## PoO(TeO3) (space group Pnma)
HSE06 hybrid DFT results
electron complexity factor (HSE06): 4.7
me* (HSE06, lightest direction): 0.34 m0
HSE06 electron effective mass along the heaviest direction: 1.98 m0
minimum vertical separation between the two lowest conduction bands near the CBM (HSE06): 0.00 eV
assured Nv*K* for electrons (HSE06): 4.7
assured DOS mass md* for electrons from HSE06: 1.80 m0

## corundum-type Ga₂O₃
HSE06 hybrid DFT results
electron complexity factor (HSE06): 1
me* (HSE06, lightest direction): 0.26 m0
HSE06 electron effective mass along the heaviest direction: 0.27 m0
assured Nv*K* for electrons (HSE06): 1
assured DOS mass md* for electrons from HSE06: 0.26 m0
minimum vertical separation between the two lowest conduction bands near the CBM (HSE06, up to 5 eV): 4.02 eV

## PbAs2O6 (space group P-31m)
HSE06 hybrid DFT results
electron complexity factor (HSE06): 1
me* (HSE06, lightest direction): 0.37 m0
HSE06 electron effective mass along the heaviest direction: 0.40 m0
minimum vertical separation between the two lowest conduction bands near the CBM (HSE06): 1.6 eV
assured Nv*K* for electrons (HSE06): 1
assured DOS mass md* for electrons from HSE06: 0.37 m0

## Al4Ge3O12 (space group C2/m)
HSE06 hybrid DFT results
electron complexity factor (HSE06): 1
me* (HSE06, lightest direction): 0.30 m0
HSE06 electron effective mass along the heaviest direction: 0.47 m0
minimum vertical separation between the two lowest conduction bands near the CBM (HSE06): 2.04 eV
assured Nv*K* for electrons (HSE06): 1
assured DOS mass md* for electrons from HSE06: 0.37 m0

## Ca3CdO4 (space group Cmmm)
HSE06 hybrid DFT results
electron complexity factor (HSE06): 1
me* (HSE06, lightest direction): 0.36 m0
HSE06 electron effective mass along the heaviest direction: 0.37 m0
minimum vertical separation between the two lowest conduction bands near the CBM (HSE06): 1.66 eV
assured Nv*K* for electrons (HSE06): 1
assured DOS mass md* for electrons from HSE06: 0.36 m0

## Be₂GaPN₄ (space group Pc, No. 7)
HSE06 hybrid DFT results
electron complexity factor (HSE06): 3.1
me* (HSE06, lightest direction): 0.46 m0
HSE06 electron effective mass along the heaviest direction: 0.92 m0
minimum vertical separation between the two lowest conduction bands near the CBM (HSE06): 0.05 eV
assured Nv*K* for electrons (HSE06): 2.1
assured DOS mass md* for electrons from HSE06: 0.97 m0

## Zn₂GaPN₄ (space group Pc, No. 7)
HSE06 hybrid DFT results
electron complexity factor (HSE06): 1
me* (HSE06, lightest direction): 0.31 m0
HSE06 electron effective mass along the heaviest direction: 0.33 m0
minimum vertical separation between the two lowest conduction bands near the CBM (HSE06): 2 eV
assured Nv*K* for electrons (HSE06): 1
assured DOS mass md* for electrons from HSE06: 0.31 m0

## CaGa4O7 (space group C2/c)
HSE06 hybrid DFT results
electron complexity factor (HSE06): 1
me* (HSE06, lightest direction): 0.37 m0
HSE06 electron effective mass along the heaviest direction: 0.39 m0
minimum vertical separation between the two lowest conduction bands near the CBM (HSE06): 2.84 eV
assured Nv*K* for electrons (HSE06): 1
assured DOS mass md* for electrons from HSE06: 0.38 m0

## YAuO₂ (space group R3̄m, No. 166)
HSE06 hybrid DFT results
electron complexity factor (HSE06): 4.3
me* (HSE06, lightest direction): 0.31 m0
HSE06 electron effective mass along the heaviest direction: 0.91 m0
minimum vertical separation between the two lowest conduction bands near the CBM (HSE06): 2.11 eV
assured Nv*K* for electrons (HSE06): 4.3
assured DOS mass md* for electrons from HSE06: 1.05 m0

## Mg₂ZnO₃ (space group Immm, No. 71)
HSE06 hybrid DFT results
electron complexity factor (HSE06): 1
me* (HSE06, lightest direction): 0.33 m0
HSE06 electron effective mass along the heaviest direction: 0.33 m0
assured Nv*K* for electrons (HSE06): 1
assured DOS mass md* for electrons from HSE06: 0.32 m0

## CaAl₃BO₇ (space group C2, No. 5)
HSE06 hybrid DFT results
electron complexity factor (HSE06): 1
me* (HSE06, lightest direction): 0.44 m0
HSE06 electron effective mass along the heaviest direction: 0.50 m0
minimum vertical separation between the two lowest conduction bands near the CBM (HSE06): 2.06 eV
assured Nv*K* for electrons (HSE06): 1
assured DOS mass md* for electrons from HSE06: 0.47 m0

## Mg₂Be₄GaAl₃N₈ (space group P3̄m1, No. 164)
HSE06 hybrid DFT results
electron complexity factor (HSE06): 1
me* (HSE06, lightest direction): 0.34 m0
HSE06 electron effective mass along the heaviest direction: 0.37 m0
minimum vertical separation between the two lowest conduction bands near the CBM (HSE06): 0.37 eV
assured Nv*K* for electrons (HSE06): 1
assured DOS mass md* for electrons from HSE06: 0.34 m0

## Ga₂TaSbO₈ (space group Imm2, No. 44)
HSE06 hybrid DFT results
electron complexity factor (HSE06): 1
me* (HSE06, lightest direction): 0.34 m0
HSE06 electron effective mass along the heaviest direction: 0.66 m0
minimum vertical separation between the two lowest conduction bands near the CBM (HSE06): 0.50 eV
assured Nv*K* for electrons (HSE06): 1
assured DOS mass md* for electrons from HSE06: 0.43 m0

## monoclinic CaC₂-II
HSE06 hybrid DFT results
electron complexity factor (HSE06): 1.3
me* (HSE06, lightest direction): 0.35 m0
HSE06 electron effective mass along the heaviest direction: 1.52 m0
assured Nv*K* for electrons (HSE06): 1.3
assured DOS mass md* for electrons from HSE06: 0.56 m0
minimum vertical separation between the two lowest conduction bands near the CBM (HSE06, up to 5 eV): 3.21 eV

## ZnO2 (space group Pa-3)
HSE06 hybrid DFT results
electron complexity factor (HSE06): 12.2
me* (HSE06, lightest direction): 1.86 m0
HSE06 electron effective mass along the heaviest direction: 1.86 m0
minimum vertical separation between the two lowest conduction bands near the CBM (HSE06): 0.79 eV
assured Nv*K* for electrons (HSE06): 12.2
assured DOS mass md* for electrons from HSE06: 9.85 m0

## Mg₂GaPN₄ (space group Pmn2₁, No. 31)
HSE06 hybrid DFT results
electron complexity factor (HSE06): 1
me* (HSE06, lightest direction): 0.24 m0
HSE06 electron effective mass along the heaviest direction: 0.45 m0
minimum vertical separation between the two lowest conduction bands near the CBM (HSE06): 1.41 eV
assured Nv*K* for electrons (HSE06): 1
assured DOS mass md* for electrons from HSE06: 0.34 m0

## BeSi₄O₉ (space group P4₂, No. 77)
HSE06 hybrid DFT results
electron complexity factor (HSE06): 1
me* (HSE06, lightest direction): 0.52 m0
HSE06 electron effective mass along the heaviest direction: 0.56 m0
minimum vertical separation between the two lowest conduction bands near the CBM (HSE06): 1.88 eV
assured Nv*K* for electrons (HSE06): 1
assured DOS mass md* for electrons from HSE06: 0.52 m0

## PbSnO₃ (space group R3̄, No. 148)
HSE06 hybrid DFT results
electron complexity factor (HSE06): 11.1
me* (HSE06, lightest direction): 1.10 m0
HSE06 electron effective mass along the heaviest direction: 1.40 m0
minimum vertical separation between the two lowest conduction bands near the CBM (HSE06): 0.41 eV
assured Nv*K* for electrons (HSE06): 6
assured DOS mass md* for electrons from HSE06: 3.70 m0

## GaTaO₄ (space group I4₁md, No. 109)
HSE06 hybrid DFT results
electron complexity factor (HSE06): 1.2
me* (HSE06, lightest direction): 0.51 m0
HSE06 electron effective mass along the heaviest direction: 1.62 m0
minimum vertical separation between the two lowest conduction bands near the CBM (HSE06): 0.81 eV
assured Nv*K* for electrons (HSE06): 1.2
assured DOS mass md* for electrons from HSE06: 1.08 m0

## Ca₃MgCdO₅ (space group P1, No. 1)
HSE06 hybrid DFT results
electron complexity factor (HSE06): 1
me* (HSE06, lightest direction): 0.38 m0
HSE06 electron effective mass along the heaviest direction: 0.40 m0
minimum vertical separation between the two lowest conduction bands near the CBM (HSE06): 2.3 eV
assured Nv*K* for electrons (HSE06): 1
assured DOS mass md* for electrons from HSE06: 0.38 m0

## ZnAl₂O₄ spinel
HSE06 hybrid DFT results
electron complexity factor (HSE06): 1
me* (HSE06, lightest direction): 0.38 m0
HSE06 electron effective mass along the heaviest direction: 0.38 m0
assured Nv*K* for electrons (HSE06): 1
assured DOS mass md* for electrons from HSE06: 0.37 m0
minimum vertical separation between the two lowest conduction bands near the CBM (HSE06, up to 5 eV): 3.40 eV

## Sr₂(AsO₄)Cl (space group Cmce, No. 64)
HSE06 hybrid DFT results
electron complexity factor (HSE06): 1
me* (HSE06, lightest direction): 0.44 m0
HSE06 electron effective mass along the heaviest direction: 0.46 m0
minimum vertical separation between the two lowest conduction bands near the CBM (HSE06): 1.4 eV
assured Nv*K* for electrons (HSE06): 1
assured DOS mass md* for electrons from HSE06: 0.44 m0

## SrC₂ (space group P4₂/mmc, No. 131)
HSE06 hybrid DFT results
electron complexity factor (HSE06): 1
me* (HSE06, lightest direction): 0.35 m0
HSE06 electron effective mass along the heaviest direction: 0.57 m0
minimum vertical separation between the two lowest conduction bands near the CBM (HSE06): 1.5 eV
assured Nv*K* for electrons (HSE06): 1
assured DOS mass md* for electrons from HSE06: 0.48 m0

## ScAl7N8 (space group Cm)
HSE06 hybrid DFT results
electron complexity factor (HSE06): 1
me* (HSE06, lightest direction): 0.31 m0
HSE06 electron effective mass along the heaviest direction: 0.32 m0
minimum vertical separation between the two lowest conduction bands near the CBM (HSE06): 0.51 eV
assured Nv*K* for electrons (HSE06): 1
assured DOS mass md* for electrons from HSE06: 0.31 m0